Calculated properties

When Co2Ni in I41/amd is calculated with r2SCAN+rVV10, the magnetic moment is 1.46 μB per atom.
When the (11-20) facet of rhombohedral NiAgCu2 in R-3m (5.2 Å film) is calculated with LDA, the magnetic moment is 0.08 μB per atom.